First-principles data

Within DFT-r2SCAN, tetragonal KLi$_{3}$I$_{4}$ (#121) is found to have an E$_{form}$ of -1.42 eV atom⁻¹.
K2LaO(AsO4) (Pna21) was studied in DFT-r2SCAN, where its theoretical direct band gap equals 3.63 eV.
cubic NaBaSi$_{2}$O$_{6}$ (#225) was studied in DFT-r2SCAN, where its magnetization M equals 0.10 μ_B/atom.
Within DFT-PBEsol, YIrC2 (Amm2) is found to have a crystal density of 9.60 g/cm³ and an electronic density of states at the Fermi level N(E$_{F}$) of 0.25 per eV per atom.